* half-Heusler HfPtGe: DFT (PBE) (remark: doubtful) mean electronic relative permittivity 17.66, long-wavelength refractive index (mean over directions) 4.203
* cubic GaN: DFT (PBE) mean electronic relative permittivity 6.123, long-wavelength refractive index (mean over directions) 2.474, birefringence (extraordinary less ordinary index) 0.000 [experiment: electronic permittivity = 5.35 (zinc blende, single crystal, 300 K), refractive index = 2.25 (zincblende, at 1550 nm)]
* zinc-blende InP in F-43m: DFT (PBEsol) (remark: doubtful) mean electronic relative permittivity 12.40, long-wavelength refractive index (mean over directions) 3.522 [experiment: electronic permittivity = 9.61 (300 K), refractive index = 3.45 (at the band-gap energy)]
* cubic ZnTe, +2.25% biaxial strain in the (001) plane, other dimensions held: DFT (PBEsol) (remark: doubtful) mean electronic relative permittivity 9.288, long-wavelength refractive index (mean over directions) 3.048 [experiment: ZnTe (F-43m): refractive index = 3.1 (300 K, near the band gap, on its long-wavelength side); unstrained ZnTe (F-43m): electronic permittivity = 7.3 (optical dielectric constant)]
* La4N3F3 in P2/m: DFT (PBE) (remark: doubtful) mean electronic relative permittivity 6.143, long-wavelength refractive index (mean over directions) 2.479
* Al3As2Sb in Imm2, +1.6% uniaxial strain along [100]: DFT (PBEsol) (remark: doubtful) mean electronic relative permittivity 10.67
* potassium beryllium phosphide K4BeP2 in R-3m: DFT (PBE) (remark: doubtful) mean electronic relative permittivity 4.354, long-wavelength refractive index (mean over directions) 2.087
* low quartz (SiO2), +1.6% biaxial strain in the (0001) plane: PBE+D3(BJ) mean electronic relative permittivity 2.389 [experiment: unstrained SiO2 (α-quartz, P3121): electronic permittivity = 2.4]
* rubidium nickel sulfide Rb2Ni3S4 in Fmmm, -1.5% uniaxial strain along [010]: DFT (PBEsol) (remark: doubtful) mean electronic relative permittivity 7.270, long-wavelength refractive index (mean over directions) 2.696
* rock-salt AgCl in Fm-3m, +0.8% uniaxial strain along [001]: DFT-LDA mean electronic relative permittivity 5.381, long-wavelength refractive index (mean over directions) 2.320, birefringence (extraordinary less ordinary index) -0.019 [experiment: unstrained AgCl (NaCl type, Fm-3m): electronic permittivity = 4.01; unstrained AgCl (chlorargyrite, Fm-3m): refractive index = 2.07 (at 589 nm, cubic)]
* hafnium oxide HfO2 in P4_2/nmc, +2% biaxial strain in the (001) plane: DFT (PBEsol) mean electronic relative permittivity 5.157 [experiment: unstrained HfO2 (phase not stated): electronic permittivity = 4 (refractive index squared)]
* Zn5S2Se2Te in I-4m2, +3% uniaxial strain along [001]: DFT (PBEsol) (remark: doubtful) mean electronic relative permittivity 7.506, long-wavelength refractive index (mean over directions) 2.740